Computed values

Within r2SCAN, La3Pd4P4(114) [Immm, no. 71] (slab: large) is found to have an adsorption energy E_ads of H at the r2SCAN level of -0.66 eV, an adsorption energy E_ads of S at the r2SCAN level of -2.353 eV and an E_ads(H) − E_ads(S) (r2SCAN) of 1.69 eV.
Within r2SCAN, CaCN2 [R-3m] is found to have an electronic contribution to the dielectric constant from r2SCAN of 3.20.
Y3Ni7B2 [P6_3/mmc, no. 194] was studied in r2SCAN, where its elongation of the crystal's equilibrium form equals 1, its equilibrium morphology flatness equals 1.093, its fraction of the Wulff shape covered by the predominant {hkl} family equals 39 %, its Wulff-averaged surface energy equals 1.72 J/m², its E_form (5 nm NP) equals -0.302 eV per atom and its sphericity of the Wulff shape equals 0.96.
Cs2KGaF6 [Fm-3m] was studied in r²SCAN+rVV10, where its incompressibility equals 45 GPa.